{"formula": "HgY", "sg": "Pm-3m, cubic", "case": "(110) surface plane, slab thickness = 10.4 Å", "xc": "r2SCAN", "remark": "doubtful", "density of states N(E) averaged over approximately EF ± 0.2 eV [states/eV per atom]": 0.996}
{"formula": "Pt2STe", "sg": "R3m", "xc": "LDA", "density of states N(E) averaged over approximately EF ± 0.2 eV [states/eV per atom]": 0.532, "Fermi-surface average of vF [10⁵ m/s]": 6.547}
{"formula": "rock-salt TaC", "sg": "Fm-3m, cubic", "xc": "revPBE", "density of states N(E) averaged over approximately EF ± 0.2 eV [states/eV per atom]": 0.321, "Fermi-surface average of vF [10⁵ m/s]": 9.461}
{"formula": "PtSn4", "sg": "Ccce", "case": "(001) surface, 6.4 Å film", "xc": "r2SCAN+SOC", "density of states N(E) averaged over approximately EF ± 0.2 eV [states/eV per atom]": 0.451}
{"formula": "Sn4Au", "case": "(001) film, roughly 10 Å in thickness, outermost Sn sites occupied by Bi", "xc": "PBE", "density of states N(E) averaged over approximately EF ± 0.2 eV [states/eV per atom]": 0.379}
{"formula": "HfTiGe2Si2", "sg": "F222", "xc": "PBEsol", "density of states N(E) averaged over approximately EF ± 0.2 eV [states/eV per atom]": 0.348}
{"formula": "RhRu3", "sg": "Cmcm, orthorhombic", "xc": "PBEsol", "density of states N(E) averaged over approximately EF ± 0.2 eV [states/eV per atom]": 1.052}
{"formula": "Mo3Ta3N4", "sg": "P4mm, tetragonal", "case": "(110) surface plane, slab thickness = 8.5 Å", "xc": "r2SCAN+rVV10", "density of states N(E) averaged over approximately EF ± 0.2 eV [states/eV per atom]": 0.531}
{"formula": "2H-LaBr2", "case": "sheet, N = 2 layers", "xc": "PBE+D3", "density of states N(E) averaged over approximately EF ± 0.2 eV [states/eV per atom]": 1.452}
{"formula": "Co2AsI", "sg": "P-6m2", "case": "(11-20) surface, 7.2 Å film", "xc": "PBEsol", "density of states N(E) averaged over approximately EF ± 0.2 eV [states/eV per atom]": 1.231}
{"formula": "TaSi2", "sg": "I4/mmm", "case": "(001) surface, 8.2 Å film", "xc": "PBE", "density of states N(E) averaged over approximately EF ± 0.2 eV [states/eV per atom]": 0.382}
{"formula": "Au3CuSn4", "sg": "C2/m", "case": "(100) surface, 11.0 Å film", "xc": "PBE", "density of states N(E) averaged over approximately EF ± 0.2 eV [states/eV per atom]": 0.519}
{"formula": "TaNb", "case": "(100) film, about 10 Å thick ({100} on the underlying cubic axes)", "xc": "PBEsol", "density of states N(E) averaged over approximately EF ± 0.2 eV [states/eV per atom]": 0.901}
{"formula": "CuFeI4", "sg": "P2/m", "case": "sheet, 2 layers", "xc": "rev-vdW-DF2", "density of states N(E) averaged over approximately EF ± 0.2 eV [states/eV per atom]": 1.026, "spin polarization near the Fermi level [%]": -38.41, "max. atomic spin moment ms [Bohr magnetons]": 3.415}
{"formula": "S-phase Al2CuMg", "xc": "PBE+D3", "density of states N(E) averaged over approximately EF ± 0.2 eV [states/eV per atom]": 0.269}
{"formula": "GaTi2", "case": "(10-10) film, roughly 8 Å in thickness, outermost Ga sites occupied by Tl", "xc": "PBE", "density of states N(E) averaged over approximately EF ± 0.2 eV [states/eV per atom]": 1.321}
{"formula": "1T-TiSe2", "sg": "P-3m1, trigonal", "case": "sheet, 1-layer-thick film", "xc": "LDA", "density of states N(E) averaged over approximately EF ± 0.2 eV [states/eV per atom]": 0.323}
{"formula": "SnCdAs2", "sg": "R-3m, rhombohedral", "case": "(11-20) surface plane, slab thickness = 6.0 Å", "xc": "PBEsol", "density of states N(E) averaged over approximately EF ± 0.2 eV [states/eV per atom]": 0.790}
{"formula": "MoTiGe2", "sg": "P-6m2, hexagonal", "xc": "r2SCAN", "density of states N(E) averaged over approximately EF ± 0.2 eV [states/eV per atom]": 0.542, "Fermi-surface average of vF [10⁵ m/s]": 3.922}
{"formula": "GaLi2", "case": "(010) film, roughly 9 Å in thickness, outermost Li sites occupied by Zn", "xc": "PBE", "density of states N(E) averaged over approximately EF ± 0.2 eV [states/eV per atom]": 0.425}
{"formula": "Ni3Pt", "sg": "C2/c, monoclinic", "case": "(001) surface plane, slab thickness = 7.3 Å", "xc": "LDA", "density of states N(E) averaged over approximately EF ± 0.2 eV [states/eV per atom]": 1.804, "spin polarization near the Fermi level [%]": -74.60, "max. atomic spin moment ms [Bohr magnetons]": 0.757}
{"formula": "Sn2Co", "sg": "I4/mcm, tetragonal", "case": "(101) surface plane, slab thickness = 8.2 Å", "xc": "r2SCAN", "density of states N(E) averaged over approximately EF ± 0.2 eV [states/eV per atom]": 0.637}
{"formula": "ReSSe", "sg": "R3m, rhombohedral", "case": "sheet, N = 5 layers", "xc": "LDA", "density of states N(E) averaged over approximately EF ± 0.2 eV [states/eV per atom]": 0.689}
{"formula": "TiZrSi2", "sg": "Pmn21, orthorhombic", "xc": "PW91", "density of states N(E) averaged over approximately EF ± 0.2 eV [states/eV per atom]": 0.301}